r2SCAN+rVV10 gives cubic CdSe (110) with a face-centered cubic Pd (111) overlayer, fit 3 (remark: this method failed a lab check: work of separation) a work of separation of 1.58 J/m². r2SCAN+rVV10 gives Fdd2 Au2O3(010) on Fd-3m Si(110) a work of separation of 4.40 J/m², a smallest cross-interface atomic separation of 1.69 angstrom and a dipole-induced potential shift at the interface of 0.830 eV. r2SCAN+rVV10 gives the Mo (110)/rutile-structured TiO2 (101) interface (remark: this method failed a lab check: a work of adhesion's change between two substrates) a work of separation of 2.50 J/m², an effective work of adhesion min(W_sep, 2γ_metal) of 2.50 J/m² and a contact angle of 105 deg. r2SCAN+rVV10 predicts that chalcopyrite MgGeAs2 (100) with a face-centered cubic Th (111) overlayer (remark: this method failed a lab check: work of separation) has a work of separation of 2.34 J/m². r2SCAN+rVV10 predicts that zircon-type ThSiO4 (110) with a hexagonal Zn (0001) overlayer, fit 2 (remark: this method failed a lab check: work of separation) has a work of separation of 0.541 J/m². r2SCAN+rVV10 gives hexagonal MoTe2 (0001) with an orthorhombic SiSe2 (010) overlayer a work of separation of 0.200 J/m², a smallest cross-interface atomic separation of 3.85 angstrom and a dipole-induced potential shift at the interface of -0.128 eV. r2SCAN+rVV10 gives cubic SrS (100) with a palmierite-type Ba3V2O8 (0001) overlayer a work of separation of 0.436 J/m², a smallest cross-interface atomic separation of 2.74 angstrom and a dipole-induced potential shift at the interface of -1.68 eV. r2SCAN+rVV10 gives P4/nmm Bi2OS2(001) on P-3m1 HfSe2(0001) a work of separation of 0.297 J/m², a smallest cross-interface atomic separation of 3.51 angstrom and a dipole-induced potential shift at the interface of -7.7e-05 eV. r2SCAN+rVV10 predicts that tetragonal Hf2Si (001) with a body-centered cubic Ta (100) overlayer has a work of separation of 4.84 J/m², a smallest cross-interface atomic separation of 2.61 angstrom and a Φ(Ta) − Φ(Hf2Si) of -0.835 eV. r2SCAN+rVV10 predicts that orthorhombic Ca2SnO4 (010) with an orthorhombic CuTe (001) overlayer (remark: this method failed a lab check: work of separation) has a work of separation of 0.432 J/m². r2SCAN+rVV10 gives cubic SrS (100) with a NaCl-type TbAs (100) overlayer (remark: this method failed a lab check: work of separation) a work of separation of 1.37 J/m². r2SCAN+rVV10 predicts that the Mo (110)/HfC (001) interface has a work of separation of 3.44 J/m², an effective work of adhesion min(W_sep, 2γ_metal) of 3.44 J/m², a contact angle of 88.8 deg and an equilibrium interfacial distance d_0 of 1.77 angstrom.